First-principles data

Formula, Symmetry, System, Theory, Remark, Result
Co2B, I4/mcm, -1% uniaxial strain along [110], PBEsol+DMFT, -, maximum PM-phase persistent d-shell moment 0.439 μ_B; maximum equal-time d-shell moment 1.484 μ_B; mass enhancement m*/m 1.737
Y3Ni3Sn, "Cmcm, orthorhombic", -, GGA-PBEsol, -, formation enthalpy -0.5 eV/atom
POCl3, "Pmn2_1, orthorhombic", -, MACE-MPA-0+D3(BJ) (machine-learned potential), doubtful: it relaxed to a cell whose proportions differ from the given one's by over 8%, lowest zone-centre optic mode frequency (negative when imaginary) 24.76 cm^-1
InGaB2N4, "P3m1, trigonal", -, GW (G0W0 from r²SCAN), -, calculated VBM–CBM gap 1.9 eV